Task: estimate the r2SCAN+rVV10 result for Ba4SiP4 (P42/nmc).
Answer: calculated minimum direct band gap 0.71 eV